{"formula": "Zn2BeHgS4", "sg": "R3m, No. 160", "xc": "PBEsol", "ΔE_f [eV per atom]": -0.65}
{"formula": "L1₂-ordered AgPd3", "case": "biaxial ε_∥ = -0.75%, (001) plane", "xc": "r²SCAN", "remark": "without LO-TO splitting", "highest optical phonon frequency at Γ [cm^-1]": 212}
{"formula": "InSrNaF6", "sg": "P312, No. 149", "case": "at 2.5 gigapascals", "xc": "r²SCAN", "remark": "without LO-TO splitting", "highest optical phonon frequency at Γ [cm^-1]": 515}
{"formula": "ZnMg6Si", "sg": "Pm-3, No. 200", "xc": "LDA", "ΔE_f [eV per atom]": 0.02}
{"formula": "CuAu-ordered copper indium disulfide", "case": "+3% (100) biaxial strain, out-of-plane dimension fixed", "xc": "r²SCAN", "mean NN distance [Å]": 2.404, "min. S–1NN distance [Å]": 2.359, "longest S bond length in the first coordination shell [Å]": 2.537}
{"formula": "MoSn2S2Se4", "sg": "P-3m1, No. 164", "xc": "HSE06", "DOS within ~0.2 eV of E_F [states/eV per atom]": 0.173, "spin polarization around the Fermi energy [%]": 94.83, "highest spin magnetic moment among all atomic sites [μB]": 1.916}
{"formula": "TiMo2SiC4", "sg": "P3m1", "xc": "PBEsol", "volume per atom [Å^3/atom]": 12.1}
{"formula": "HgCaO2", "sg": "R-3m, No. 166", "case": "under uniaxial strain of +4.5% in the [11-20] direction", "xc": "PBEsol", "elastic strain energy [meV atom⁻¹]": 7.405, "longitudinal stress in uniaxial tension (+) or compression (−) [GPa]": 3.098}
{"formula": "ZrBi2CaO6", "sg": "R3, No. 146", "case": "at 6 gigapascals", "xc": "r²SCAN", "a [Å]": 5.859, "c lattice constant [Å]": 14.26, "theoretical density [g/cm3]": 7.581, "mean NN distance [Å]": 2.150, "min. Zr–1NN distance [Å]": 2.039, "longest Zr bond length in the first coordination shell [Å]": 2.168}
{"formula": "KTaAs2", "sg": "I-42d", "case": "+1.6% biaxial strain in the (001) plane", "xc": "PET-OMat-S (machine-learned potential)", "volume per atom [Å^3/atom]": 35.0}
{"formula": "Mg6LaSc", "sg": "P4/mmm", "xc": "r²SCAN", "a [Å]": 5.163, "c lattice constant [Å]": 7.362, "theoretical density [g/cm3]": 2.790, "mean NN distance [Å]": 3.132}
{"formula": "InGa5P3Sb3", "sg": "P3m1", "xc": "HSE06", "arithmetic mean of the Voigt and Reuss shear moduli [GPa]": 36.87, "Hill-averaged Young's modulus [GPa]": 92.29, "second-order elastic constant C11 [GPa]": 112.0, "second-order elastic constant C12 [GPa]": 37.43, "second-order elastic constant C13 [GPa]": 30.61, "second-order elastic constant C33 [GPa]": 137.1}
{"formula": "SnTiTe4", "sg": "P3m1, No. 156", "case": "biaxial ε_∥ = +0.75%, (0001) plane", "xc": "r²SCAN+rVV10", "ε_⊥ (normal to the (0001) plane) [%]": -1.013}
{"formula": "InAlN2", "sg": "P3m1", "xc": "PET-OMAD-S (machine-learned potential)", "bulk modulus K [GPa]": 159}
{"formula": "RhAgCs2F6", "sg": "Fm-3m, No. 225", "xc": "r²SCAN", "remark": "doubtful", "harmonic average of the effective mass of holes over crystal directions [m_0]": 6.966}
{"formula": "rock-salt MgSe", "sg": "Fm-3m", "case": "+3.6% uniaxial strain along [001]", "xc": "PBEsol", "computed energy gap [eV]": 1.56, "expt.": "unstrained MgSe (zincblende, F-43m): band gap = 4.0 eV"}